First-principles data

Q: What does transition-state theory with Eckart tunneling on ωB97M-V//ωB97X-D3(BJ) give for the gas-phase abstraction Ni(tmeda)Cl2 + NH2 → Ni(CH3N(CH3)CH2CHN(CH3)CH3)Cl2 + NH3 (tmeda: tetramethylethylenediamine) (remark: not checked against measurements; spin-contaminated)?
A: The log10 of the reaction probability per collision (100 °C, high-pressure limit) is -19.6, the log10 of the reaction probability per collision (200 °C, high-pressure limit) is -16.6, the log10 of the reaction probability per collision (300 °C, high-pressure limit) is -14.5 and the log10 of the reaction probability per collision (400 °C, high-pressure limit) is -13.1.

Task: estimate the r²SCAN-D4//ωB97X-D3(BJ) result for the gas-phase protolysis RuOF4 + HBr → RuOBrF3 + HF (remark: the same calculation in ωB97M-V missed its lab check on activation energies; part of the path wasn't followed, so the barrier may be higher).
Answer: activation enthalpy at 298 K (from separated reactants, singlet path) 20.9 kJ/mol

Q: What does PBEsol at r²SCAN's lattice give for the N_O-Zn_Sn associate in rutile O2Sn (space group P4_2/mnm) (charge +2, C1 symmetry, local vibrational mode: the highest of 2 found about its light atoms) (remark: its lab check passed, but had no case like this)?
A: The harmonic wavenumber is 1010 cm-1.

Task: estimate the r²SCAN+rVV10 result for the etch step *AsH2 + *AsH → *As + AsH3(g) (AsH3 forming from AsH2 and a neighbouring AsH; once the site has reacted with 3 HBr) on clean GaAs(110) (1.35 nm² supercell) (remark: not checked against measurements; the initial surface may have a lower form).
Answer: activation barrier 0.53 eV

Task: estimate the r²SCAN ΔSCF result for an In atom (neighbours O at 2.14, 2.15, 2.16, 2.18 and 2.34 Å; H at 1.96 Å; nearest metal In at 3.25 Å; 1.96 Å from the defect) at an O vacancy holding two H (charge +2; as one H on metal and a hydroxyl; the missing O was bonded to 4 In; nearest metals In at 2.1 Å, In at 2.1 Å, In at 2.4 Å, In at 2.6 Å and In at 3.5 Å) in glassy In2O3 (remark: not checked against measurements; a learned potential made the glass; without the cell's charged background, about 0.2 eV higher per unit of positive charge).
Answer: core-level In 3d binding-energy shift (relative to its element's mean in the defect-free film) 0.29 eV

Q: What does r²SCAN-D4//ωB97X-D3(BJ) give for the gas-phase abstraction Ir(EtCp)(CO)2 + OH → Ir(cyclo[C(CH2CH2)CHCHCHCH])(CO)2 + H2O (remark: the same calculation in ωB97M-V missed its lab check on transition metals' reaction enthalpies)?
A: The reaction enthalpy at 298 K is -75.5 kJ/mol.

Task: estimate the r²SCAN-D4/SMD//B3LYP-D4 with no outer waters result for the aqueous equilibrium [Sc(SO4)(H2O)5]⁺ + SO4²⁻ ⇌ [Sc(SO4)2(H2O)4]⁻ + H2O (ligand, in any protonation state: sulfate) (remark: the same calculation in ωB97M-V/SMD missed its lab check; the method's mean absolute error on like measurements is 10.1 log units).
Answer: log10 of the binding constant at 25 °C 13.2

Task: estimate the LAK ΔSCF on r²SCAN geometries result for an In atom (with a share of the trapped electrons; neighbours O at 2.10, 2.13, 2.25 and 2.35 Å; nearest metal Ga at 2.65 Å; 1.73 Å from the defect) at an O vacancy with one H 2.6 Å away (charge -1; as H on metal; the missing O was bonded to 1 In, 1 Ga and 2 Zn; the metals nearest to the vacant site are Ga at 1.6 Å, In at 1.7 Å, Zn at 2.2 Å, Zn at 2.3 Å and Zn at 3.6 Å) in a-InGaZnO (In:Ga:Zn = 2:1:1) (remark: not checked against measurements; a learned potential made the glass; metals trap two of the electrons, and in HSE06 such forms are almost never as stable as charge +1; without the cell's charged background, about 0.2 eV higher per unit of positive charge).
Answer: core-level In 3d binding-energy shift (relative to its element's mean in the defect-free film) -0.34 eV

Q: What does G0W0@ωB97X-D3(BJ)//ωB97X-D3(BJ) give for gaseous Ni(NH2)2 (name: diamidonickel) (remark: not checked against measurements)?
A: The binding energy of occupied level 7 (counted from the highest, with levels of like energy grouped) is 10.6 eV, the binding energy of occupied level 8 (counted from the highest, with levels of like energy grouped) is 10.9 eV, the binding energy of occupied level 9 (counted from the highest, with levels of like energy grouped) is 11.9 eV, the binding energy of occupied level 10 (counted from the highest, with levels of like energy grouped) is 12.2 eV, the binding energy of occupied level 11 (counted from the highest, with levels of like energy grouped) is 12.4 eV and the binding energy of occupied level 12 (counted from the highest, with levels of like energy grouped) is 13.0 eV.

Task: estimate the PBE0-D3(BJ)/SMD//B3LYP-D4 result for Si–Ge bond cleavage in SiH2(GeH3)-GeH3 (a cluster model of SiGe) by F⁻ in aqueous solution (4 additional explicit water molecules, 1 M etchant, associative mechanism) (remark: this method missed its lab check; ωB97M-V's barriers for Ge and SiGe are far above those from measured etch rates).
Answer: Gibbs energy barrier at 25 °C (largest rise from the reactants or any minimum reached first) 84.8 kJ/mol and log10 of the Eyring rate per bond in s⁻¹ (25 °C, 1 mol/L of etchant) -2.1

Task: estimate the r²SCAN+rVV10//rev-vdW-DF2 result for the surface step Zr(C2H5)I3* + H* → ZrI3* + C2H6* on the Al-terminated (110) surface of D0_23 ZrAl3 (remark: the same calculation in rev-vdW-DF2 missed its lab check).
Answer: activation barrier from the separately adsorbed reactants 0.78 eV

Task: estimate the LAK on r²SCAN geometries result for Si3Ge (P-4m2) with Sb on 0.521% of the Si sites (1.9×10²⁰ cm⁻³) (ordered alloy, periodic array of neutral dopants, site beside 2 Si and 2 Ge, at the undoped r2SCAN lattice, site symmetry mm2, no spin-orbit coupling) (remark: not checked against measurements; another form is close in energy, and other methods may prefer it).
Answer: dopant scattering potential for electrons (rms matrix element times cell volume, between states 0.40 Å⁻¹ apart and 0.20 eV from the band edge) 38 eV Å³